DFT results

## SrCaYBiO6 in P-1, (11-2) surface
DFT-r2SCAN results
γ_surf: 1.23 J/m^2

## rhombohedral CaGe(BO₃)₂ in R-3, No. 148, (10-14) surface plane
DFT-r2SCAN results
γ_surf: 0.81 J/m^2

## monoclinic LaMoO₄ in C2/c, No. 15, (010) surface plane
r2SCAN+rVV10 results
γ_surf: 0.90 J/m^2

## orthorhombic CdSnAsP in I2₁2₁2₁, No. 24, (110) surface plane
DFT-r2SCAN results
γ_surf: 0.62 J/m^2

## tetragonal Al₂TeSe₂ in I4₁md, No. 109, (110) surface plane
r2SCAN+rVV10 results
γ_surf: 0.55 J/m^2

## orthorhombic ThCo₂Ni₃ in Cmmm, No. 65, (130) surface plane
DFT-r2SCAN results
γ_surf: 2.10 J/m^2

## Gd3YO6 in R-3, (21-34) surface
DFT-r2SCAN results
γ_surf: 1.24 J/m^2

## tetragonal Rb₂CdSnS₄ in I-42m, No. 121, (110) surface plane
DFT-r2SCAN results
remark: may be polar
γ_surf: 0.97 J/m^2

## tetragonal Li₈SrAl₄ in I4/mmm, No. 139, (100) surface plane
DFT-r2SCAN results
γ_surf: 0.75 J/m^2

## orthorhombic LaIrGe₂ in Cmcm, No. 63, (110) surface plane
DFT-r2SCAN results
γ_surf: 1.22 J/m^2

## monoclinic Cd₂FeSbO₆ in P2₁/c, No. 14, (010) surface plane
DFT-r2SCAN results
γ_surf: 1.26 J/m^2

## tetragonal K₂MgSnTe₄ in I-42m, No. 121, (100) surface plane
r2SCAN+rVV10 results
γ_surf: 0.30 J/m^2